Simulation summary

formula	case	theory	remark	thermochemical threshold energy at 0 K [eV]
gas-phase dissociative electron attachment e⁻ + GeCl3(OMe) → GeCl2(OMe)⁻ + Cl	-	PBE0-D3(BJ)//ωB97X-D3(BJ)	not checked against measurements	0.40
gas-phase EI fragmentation pathway TiH2Cl2 + e⁻ → TiH2Cl + Cl⁺ + 2e⁻	-	PBE0-D3(BJ)//ωB97X-D3(BJ)	not checked against measurements	17.28
gas-phase dissociative ionization e⁻ + Ru(C6H6)(cod) → Ru(cod) + C6H6⁺ + 2 e⁻	cod: 1,5-cyclooctadiene	ωB97M-V//ωB97X-D3(BJ)	not checked against measurements	11.58
gas-phase PtBr⁺ production via e⁻ + PtBr(CO) → PtBr⁺ + CO + 2e⁻	-	B2GP-PLYP-D3(BJ)//ωB97X-D3(BJ)	not checked against measurements	12.00